Computed values

Formula & Space group & Functional & Result \\
\hline
Al$_2$PAs & R3m & LDA & electron effective mass 0.31 electron masses \\
magnesium nickel oxide MgNiO$_2$ & C2/m & rigid-ion Morse (force field) & shear modulus (Hill average) 108.0 GPa; Young's modulus (Hill average) 270.0 GPa \\